DFT results

[HSE06 hybrid DFT] a Si dangling bond (backed by three O) near the interface of SiO2 on Si(111), 4.8 Å into the amorphous SiO2 from interface 2 (remark: one site in one model; one charge is only metastable; this method missed its lab check): transition level above valence band of Si (0/-1) = 1.96 eV, transition level below conduction band of Si (0/-1) = -0.84 eV, transition level above valence band of amorphous SiO2 (0/-1) = 5.55 eV, transition level below conduction band of amorphous SiO2 (0/-1) = 1.92 eV
[B2GP-PLYP-D3(BJ)//ωB97X-D3(BJ)] electron-attachment-induced OH loss from gas-phase CoF2(OH) giving CoF2⁻ (remark: not checked against measurements; spin-contaminated): thermochemical threshold energy at 0 K = 0.22 eV
[HSE06 hybrid DFT] cubic boron nitride: on-site force constant of B (in any direction) = 34.8 eV/Å²
[r2SCAN meta-GGA] amorphous ternary oxide containing gallium and zinc in a mole ratio of 1 to 2, O atom (bonded to 1 Ga and 2 Zn; 3.75 Å from the defect) at interstitial H (charge +1; as a hydroxyl; nearest metals Ga at 2.4 Å, Zn at 2.5 Å, Zn at 2.6 Å, Ga at 2.8 Å and Zn at 3.1 Å) (remark: such values missed their lab check; a learned potential made the glass; the sign means little, as η is near 1): quadrupole coupling C_Q of ¹⁷O = -4.89 MHz, field-gradient asymmetry η = 0.91